Calculated properties

Compound, Space group, Case, Functional, Result
In4HgSeTe2, P2/m, -, HSE06, computed band gap 0.0 eV
IrRuO₄, P2₁/c, 1 + 1 superlattice, PBEsol, atomic volume 9 A^3/atom